Simulation summary

compound; symmetry; theory; theoretical density [g/cm³]; formation energy with respect to competing phases [meV per atom]; E_coh [eV/atom]; electronic density of states at the Fermi level N(EF) [per eV per atom]
intermetallic MgGa3; Pm-3m; r2SCAN; 5.46; 79; 2.60; 0.30